Calculations on a C atom (in C6H16HfN2; bonded to 3 H and C; one of 2 alike) of the adsorbed product of the step O-Hf(NEtMe)3* + H → O-Hf(NEtMe)2* + HNEtMe (earlier: Hf(NEtMe)4 binds at O-H and loses NEtMe as HNEtMe) on α-cristobalite SiO2(101) with 4.9 single silanols per nm² (coverage 0.61 per nm²) with r2SCAN on r2SCAN+rVV10 geometries (remark: the product may have lower forms) yield a Bader charge of C (ground state) of -0.02 e, a Bader charge of C (with the core hole, counting its charge) of -1.10 e, an adsorbate's gain of Bader electrons with the core hole (which overstates the charge transfer) of 0.09 and a range of the initial-state C 1s shifts over the like atoms (highest less lowest) of 0.09 eV. With r2SCAN on r2SCAN+rVV10 geometries, we obtain for a C atom (bonded to H, C and N; one of 2 alike) of intact adsorbed 1,3-dimethylimidazol-2-ylidene on a-Al2O3 functionalized with OH at 7.2 groups/nm² (surface coverage 0.90 nm⁻²) (remark: one small patch, and a learned potential made the glass; the surface is metastable, as it has a lower form) a Bader charge of C (ground state) of 0.47 e, a Bader charge of C (with the core hole, counting its charge) of -0.79 e, an adsorbate's gain of Bader electrons with the core hole (which overstates the charge transfer) of 0.10 and a range of the initial-state C 1s shifts over the like atoms (highest less lowest) of 0.06 eV. With r2SCAN on r2SCAN+rVV10 geometries, we obtain for a C atom (bonded to 3 H and C; one of 2 alike) of intact adsorbed iPrOH on clean W(110) surface (surface coverage 0.88 nm⁻²) (remark: the hole is probably overscreened in this small cell) a Bader charge of C (with the core hole, counting its charge) of -1.14 e and an adsorbate's gain of Bader electrons with the core hole (which overstates the charge transfer) of 0.32. With r2SCAN on r2SCAN+rVV10 geometries, we obtain for a C atom (bonded to H and 2 C, and to 2 Mo of the surface) of intact adsorbed (benzene)(1,3-cyclohexadiene)ruthenium on O-covered Mo(110) (0.50 ML, threefold sites, 2×1) (surface coverage 0.89 nm⁻²) (remark: partly dissociated, with a bond stretched by over 18%; at best metastable, as a reacted form is lower) a Bader charge of C (ground state) of -0.30 e, a Bader charge of C (with the core hole, counting its charge) of -1.26 e and an adsorbate's gain of Bader electrons with the core hole (which overstates the charge transfer) of 0.80. With r2SCAN on r2SCAN+rVV10 geometries, we obtain for a C atom (bonded to 3 H and Al; one of 2 alike) of intact adsorbed AlMe2Cl on bare NiAl(110) (coverage 1.08 per nm²) a Bader charge of C (ground state) of -0.72 e, a Bader charge of C (with the core hole, counting its charge) of -1.38 e, an adsorbate's gain of Bader electrons with the core hole (which overstates the charge transfer) of 0.37 and a range of the initial-state C 1s shifts over the like atoms (highest less lowest) of 0.09 eV. Calculations on a C atom (bonded to 2 H, C and Se; one of 2 alike) of gaseous diethylselenium (SeEt2) (isolated molecule) with r2SCAN on r2SCAN+rVV10 geometries yield a Bader charge of C (ground state) of -0.16 e and a Bader charge of C (with the core hole, counting its charge) of -1.10 e. Calculations on a C atom (bonded to 2 O and C, and to Rh of the surface) of intact adsorbed CF3COOH on clean Rh(111) surface (surface coverage 1.01 nm⁻²) with r2SCAN on r2SCAN+rVV10 geometries yield a Bader charge of C (ground state) of 1.04 e, a Bader charge of C (with the core hole, counting its charge) of 0.10 e and an adsorbate's gain of Bader electrons with the core hole (which overstates the charge transfer) of 0.83. With r2SCAN on r2SCAN+rVV10 geometries, we obtain for a C atom (bonded to 3 H and Al, and to Ir of the surface) of intact adsorbed AlMeCl2 on clean Ir(111) surface (surface coverage 0.98 nm⁻²) a Bader charge of C (ground state) of -0.41 e, a Bader charge of C (with the core hole, counting its charge) of -1.22 e and an adsorbate's gain of Bader electrons with the core hole (which overstates the charge transfer) of 0.68. With r2SCAN on r2SCAN+rVV10 geometries, we obtain for a C atom (bonded to 3 H and C; 4.5 Å above the adsorbate-free surface's top heavy atom) of intact adsorbed acetylacetone (enol) on O-precovered Ru(0001) (0.25 ML, hcp sites, 2×2) (surface coverage 0.99 nm⁻²) (remark: the hole is probably overscreened in this small cell; a charge-transfer final state, so the main line may lie higher) a Bader charge of C (with the core hole, counting its charge) of -1.11 e and an adsorbate's gain of Bader electrons with the core hole (which overstates the charge transfer) of 0.72. Calculations on a C atom (in C4F5; bonded to 2 F and C; 2.6 Å above the adsorbate-free surface's top heavy atom) of reacted hexafluorobutadiene (split into C4F5 (on Si) and F (on Si)) on hydrogen-passivated Si(100)-2×1 surface with a single H on every dimer atom (surface coverage 0.85 nm⁻²) with r2SCAN on r2SCAN+rVV10 geometries (remark: other products may be lower; less sure, as electrons probably drifted into a level that the hole pulls down) yield a Bader charge of C (with the core hole, counting its charge) of 0.26 e and an adsorbate's gain of Bader electrons with the core hole (which overstates the charge transfer) of 0.31. Calculations on a C atom (bonded to 3 H and C; C-C 1.52 Å) of intact adsorbed acetylacetone (enol) on adsorbate-free β-Si3N4(0001) (surface coverage 0.67 nm⁻²) with r2SCAN on r2SCAN+rVV10 geometries (remark: the surface is metastable, as it has a lower form; at best metastable, as a reacted form is lower) yield a Bader charge of C (ground state) of 0.00 e, a Bader charge of C (with the core hole, counting its charge) of -1.11 e and an adsorbate's gain of Bader electrons with the core hole (which overstates the charge transfer) of 0.26. Calculations on a C atom (in C11H24HfN3; bonded to H, 2 C and Hf; one of 5 alike) of reacted HfCp(NMe2)3 (split into C9H17HfN2 (on O) and C2H7N (with H from the slab, with no bond to the surface)) on a-HfO2 functionalized with OH at 6.7 groups/nm² (surface coverage 0.84 nm⁻²) with r2SCAN on r2SCAN+rVV10 geometries (remark: one small patch, and a learned potential made the glass; other products may be lower) yield a Bader charge of C (ground state) of -0.15 e, a Bader charge of C (with the core hole, counting its charge) of -1.28 e, an adsorbate's gain of Bader electrons with the core hole (which overstates the charge transfer) of 0.10 and a range of the initial-state C 1s shifts over the like atoms (highest less lowest) of 0.09 eV. Calculations on a C atom (bonded to 2 H and 2 C; one of 2 alike) of intact adsorbed tricarbonyl(1,3-cyclohexadiene)ruthenium on clean RuAl(110) (surface coverage 1.00 nm⁻²) with r2SCAN on r2SCAN+rVV10 geometries (remark: a charge-transfer final state, so the main line may lie higher) yield a Bader charge of C (with the core hole, counting its charge) of -1.09 e and an adsorbate's gain of Bader electrons with the core hole (which overstates the charge transfer) of 0.78. Calculations on a C atom (bonded to O and W; one of 5 alike) of intact adsorbed W(CO)6 on bare amorphous InGaZnO4 substrate (surface coverage 0.86 nm⁻²) with r2SCAN on r2SCAN+rVV10 geometries (remark: one small patch, and a learned potential made the glass; a bond of the surface opens; less sure, as electrons probably drifted into a level that the hole pulls down) yield a Bader charge of C (with the core hole, counting its charge) of 0.33 e and an adsorbate's gain of Bader electrons with the core hole (which overstates the charge transfer) of 0.29. With r2SCAN on r2SCAN+rVV10 geometries, we obtain for a C atom (bonded to H, C and N; 4.3 Å above the adsorbate-free surface's top heavy atom) of intact adsorbed imidazole on clean Cu(111) surface (surface coverage 1.14 nm⁻²) (remark: the hole is probably overscreened in this small cell; a charge-transfer final state, so the main line may lie higher) a Bader charge of C (with the core hole, counting its charge) of -0.80 e and an adsorbate's gain of Bader electrons with the core hole (which overstates the charge transfer) of 0.70.